Formula & Symmetry & Method & Remark & Formation enthalpy [eV per atom] \\
\hline
cobalt platinum nickel silicide (CoPt$_{3}$Ni$_{4}$Si$_{8}$) & Pm, monoclinic & DFT (PBEsol) & - & -0.6 \\
Sr4MgTi3O10 & I-4m2 & DFT (PBE) & - & -2.8 \\
In$_{2}$GaNAs$_{2}$ & Imm2, orthorhombic & DFT-LDA & - & -0.2 \\
Mg$_{6}$S$_{5}$Se & P3m1, trigonal & DFT (PBE) & - & -1.4 \\
MnFeNi2 & Pmmm & LAK & doubtful: it includes the strain energy of another functional's geometry & 0.1 \\
vanadium tin sulfide (VSn$_{3}$S$_{8}$) & P2/m, monoclinic & PBE+D3(BJ) & - & -0.6 \\
Sc$_{2}$O$_{2}$Se & I4/mmm, tetragonal & DFT (PBE) & - & -2.9 \\
Ca$_{2}$AsF & R$\bar{3}$m, rhombohedral & PET-MAD-S 1.6 (machine-learned potential) & - & -2.2 \\